First-principles data

compound & system & method & remark & result \\
\hline
the reaction MoOCl* → MoCl* + O* on Mo/Si-terminated tetragonal MoSi2(110) & - & rev-vdW-DF2 & the saddle has no imaginary mode on a rigid slab & Mo-O separation at the saddle point for the dissociating bond 2.66 Å; net charge on the adsorbate at the saddle point (Bader partitioning) -1.73 e; ΔE$_{ZPE}$‡ for the forward reaction -0.03 eV \\
the reaction MoOCl3* → MoCl3* + O* on Mo(110) precovered with 8.0 Cl per nm² & 1.12 nm² cell & rev-vdW-DF2 & the layer rearranges into a higher form than its reference, and a lower one may exist & Mo-O separation at the saddle point for the dissociating bond 2.92 Å; magnitude of the imaginary frequency at the transition state in the rigid-slab approximation 36 cm^-1; net charge on the adsorbate at the saddle point (Bader partitioning) -1.47 e; ΔE$_{ZPE}$‡ for the forward reaction -0.02 eV \\